DFT results

Within r2SCAN shifted to the HSE06 gap, Ag$_3$CrO$_4$Cl (space group P4/nmm) is found to have a n(E ⊥ c) at 589 nm of 2.59 and a refractive index n$_c$ at 589 nm of 2.54.

Within r2SCAN+rVV10 shifted to the HSE06 gap, KNaVSe3 (space group C2/c) is found to have a refractive index n at 589 nm for polarisation normal to (100) of 2.56, a refractive index n$_c$ at 589 nm of 3.10 and a RI at 589 nm (along b) of 3.13.

Within r2SCAN+rVV10 shifted to the HSE06 gap, ThGeI$_6$ (space group P$\bar{3}$1m) is found to have a n(E ⊥ c) at 589 nm of 2.45 and a refractive index n$_c$ at 589 nm of 2.64.

CaBiTi(PO$_4$)$_3$ (space group R3c) was studied in r2SCAN shifted to the HSE06 gap, where its n(E ⊥ c) at 589 nm equals 1.92 and its refractive index n$_c$ at 589 nm equals 1.95.

monoclinic Ag₃RhCl₆ (space group P2₁/c) was studied in r2SCAN shifted to the HSE06 gap, where its n (λ = 589 nm, E at 60° to c) equals 2.39, its refractive index at 589 nm in a direction 26° from the a axis equals 2.45 and its RI at 589 nm (along b) equals 2.51.

Cs$_4$RbKAs$_2$ (space group P$\bar{6}$m2) was studied in r2SCAN+rVV10 shifted to the HSE06 gap, where its n(E ⊥ c) at 589 nm equals 2.10 and its refractive index n$_c$ at 589 nm equals 2.45.

CsLiZn2Cl6 (space group C2/c) was studied in r2SCAN+rVV10 shifted to the HSE06 gap, where its RI at 589 nm (along b) equals 1.69, its n (λ = 589 nm, E at 7° to c) equals 1.71 and its refractive index (589 nm, nearly ⊥ bc plane) equals 1.72.

C3H4FeO5 (space group Pc) was studied in r2SCAN+U+rVV10 shifted to the HSE06 gap, where its refractive index n at 589 nm for polarisation normal to (100) equals 1.58, its RI at 589 nm (along b) equals 1.64 and its refractive index n$_c$ at 589 nm equals 1.75.